Sr2MnZnO2S2 in #156; LDA+U; effective mass of electrons: 0.25 m₀
FeCo4Pd3 in I4/mmm; PBEsol+SOC; DOS within ~0.4 eV of EF: 1.084 states/eV per atom; largest local magnetic moment (spin contribution): 2.752 μB; maximum absolute site-resolved orbital moment m_orb: 0.097 μB
CaAu2Sn2 in C2/m; HSE06; volume: 24.6 Å3/atom
TaRuCoAl in #216; PBEsol+DMFT; maximum long-time d-shell magnetic moment in the paramagnetic phase: 0.537 μB; largest unscreened (instantaneous) d-shell local moment: 1.472 μB; QP mass enhancement: 1.713
Lu2H2ClI3 in #156; MACE-MPA-0+D3(BJ) (machine-learned potential); formation energy per atom: -1.63 eV/atom
NiCo3Al2 in #123; r²SCAN (remark: doubtful: it includes the strain energy of another functional's geometry); formation energy per atom: -0.29 eV/atom
scheelite-type calcium selenate; HSE06; formation energy per atom: -1.72 eV/atom; vs experiment: CaSeO4 (phase not stated): formation enthalpy -265.25 kcal/mol (298 K)
HfIn3 in #139; r²SCAN; volume: 22.0 Å3/atom
CdHgS2 in R-3m; r²SCAN; DOS within ~0.4 eV of EF: 0.314 states/eV per atom
TiRh2 in #12; HSE06; DOS within ~0.4 eV of EF: 0.528 states/eV per atom
YGaSi2 in #123; r²SCAN+rVV10 (remark: doubtful: it includes the strain energy of another functional's geometry); formation energy per atom: -0.30 eV/atom
Ta2WAl in #123; r²SCAN; a-axis lattice constant: 3.336 angstrom; lattice constant c: 6.030 angstrom; mass per unit volume: 14.17 g cm⁻³; nearest-neighbor distance averaged over all atoms: 2.794 angstrom; average distance from Al to its 14 nearest neighbors: 2.990 angstrom
Mo2CoPt in #139; EAM (force field); bulk modulus: 167 GPa
Ba2Mg4Au2ZnCd in #99, 1/1 superlattice; WC; computed band gap: 0.00 eV
Pd3Cu2 in #166; r²SCAN; DOS within ~0.4 eV of EF: 0.875 states/eV per atom
Ni2Zn2Ge in #164; PBEsol; formation energy per atom: -0.26 eV/atom